First-principles data

- rutile GeO2 (P42/mnm) with a 4.17% Zr fraction on the Ge sublattice (1.5×10²¹ cm⁻³), periodically repeated neutral dopants, lattice constants fixed at the undoped r2SCAN values, no SOC: r²SCAN (remark: not checked against measurements) Ē_d − E_V of the lowest Zr d level in the CB 4.35 eV, lower edge of the lowest Zr d band in the conduction band relative to the VBM 4.24 eV, upper edge of the lowest Zr d-derived band in the conduction band, above the VBM 4.47 eV, occupancy of the lowest Zr d level in the conduction band 0.0 %, Zr character of the lowest Zr d-derived conduction-band level 62 %